First-principles data

compound & system & functional & remark & log10 of the net turnover frequency in s⁻¹ at 150 °C, neglecting competing reactions & log10 of the net turnover frequency in s⁻¹ at 250 °C, neglecting competing reactions & log10 of the net turnover frequency in s⁻¹ at 350 °C, neglecting competing reactions \\
\hline
amorphous HfO2 with 6.7 OH/nm² & reaction Hf(NMe2)4 → HfC8H24N4(H)* (in which the surface's O-H bond parts, with what it took from the surface in brackets; Hf(NMe2)4 = tetrakis(dimethylamido)hafnium) at a full inhibitor layer of benzoic acid (bound by PhCOOH + OH* → C7H5O2* + H2O; 5.0 per nm²), cell footprint 1.19 nm², gas pressure set to 10 Pa & transition-state theory on optB88-vdW//r2SCAN+rVV10 & not checked against measurements; a surface atom is drawn up, over an unknown barrier; from a constrained structure, not a true saddle; one patch of a glass that a learned potential made; the final products' energy is unknown; with estimated vibrations & -40.3 & -33.6 & -29.1 \\